DFT results

| crystal | space group | theory | largest sphere-integrated spin magnetic moment [μ_B] |
|---|---|---|---|
| K3LiNp2Se6 | C2/m | r2SCAN+rVV10 | 3.05 |
| Cs2WSCl5 | I4mm | r2SCAN+U+rVV10 | 0.66 |